LaGaSe₂ in No. 31
functional: r²SCAN
CBM effective mass: 0.62 m0

ScLiO₂ in No. 194
functional: MS0
CBM effective mass: 0.59 m0

Sr2Au2SSeF2 in P4mm
functional: r²SCAN
CBM effective mass: 0.30 m0

InGa4AlSb6 in P3m1
functional: TASK
CBM effective mass: 0.05 m0

SrCaCl₄ in No. 123, 1/1 superlattice
functional: TASK
CBM effective mass: 1.31 m0

magnesium iron hydride in No. 225
functional: LDA
CBM effective mass: 0.85 m0

C₂BiSbO₆ in No. 160
functional: r2SCAN+rVV10
CBM effective mass: 0.39 m0

MgAgAsO4 in Cmcm
functional: MS-B86bl
CBM effective mass: 0.33 m0